Density: theory against experiment

CaMnSiO4 (Pnma). Calculations give 3.46 g/cm³ with DFT-HSE06, 3.48 g/cm³ with DFT-r2SCAN and 3.47 g/cm³ with r²SCAN+U. Measurements give 3.465 g/cm³ (glaucochroite (olivine), calculated from X-ray cell).

Cd(OH)2 (Cm). Calculations give 4.95 g/cm³ with r²SCAN+D3, 4.952 g/cm³ with DFT-PBEsol, 4.93 g/cm³ with r²SCAN+D4, 4.96 g/cm³ with r²SCAN+rVV10, 4.87 g/cm³ with DFT-r2SCAN and 4.814 g/cm³ with PBE+D3(BJ). In the lab it is 4.81 g/cm³ (γ, monoclinic Im, powder, directly measured density, not X-ray).

orthorhombic GdCoO3. Calculations give 8.33 g/cm³ with DFT-r2SCAN, 8.17 g/cm³ with DFT-PBE and 8.29 g/cm³ with r²SCAN+U. Experiment gives 8.397 g/cm³ (perovskite, from unit-cell volume).

stannite-type Cu2MnSnSe4. Calculations give 5.279 g/cm³ with DFT-PBE, 5.4 g/cm³ with DFT-r2SCAN, 5.48 g/cm³ with r²SCAN+rVV10, 5.27 g/cm³ with DFT-HSE06 and 5.586 g/cm³ with DFT-PBEsol. Experiment gives 5.42 g/cm³ (tetragonal, X-ray density).

CrB (Cmcm). Calculations give 6.25 g/cm³ with DFT-PBE, 6.31 g/cm³ with DFT-r2SCAN and 6.41 g/cm³ with DFT-PBEsol. Measurements give 6.05 g/cm³ (orthorhombic (ξ), pycnometry).

K3Sb (P63/mmc). Calculations give 2.52 g/cm³ with HSE06+D3, 2.291 g/cm³ with DFT-HSE06, 2.247 g/cm³ with DFT-PBE, 2.36 g/cm³ with r²SCAN+rVV10, 2.529 g/cm³ with DFT (LDA), 2.38 g/cm³ with optB86b-vdW, 2.367 g/cm³ with DFT-PBEsol and 2.305 g/cm³ with DFT-r2SCAN. Measurements give 2.35 g/cm³ (hexagonal, calculated from crystal structure) and 2.36 g/cm³ (hexagonal, Na3As type, X-ray density).

beta-Mg2Si. Calculations give 2.03 g/cm³ with HSEsol, 2 g/cm³ with DFT-HSE06, 2.01 g/cm³ with r²SCAN+rVV10, 2.02 g/cm³ with LAK, 2.01 g/cm³ with DFT-r2SCAN, 2.014 g/cm³ with DFT-PBEsol, 1.981 g/cm³ with DFT-PBE and 2 g/cm³ with rev-vdW-DF2. Measurements give 1.95 g/cm³.

Nb5Sb4 (I4/m). Calculations give 8.48 g/cm³ with DFT-PBEsol, 8.29 g/cm³ with r²SCAN+rVV10, 8.18 g/cm³ with DFT-r2SCAN, 8.32 g/cm³ with vdW-DF3-opt2 and 8.15 g/cm³ with DFT-PBE. Measurements give 8.17 g/cm³.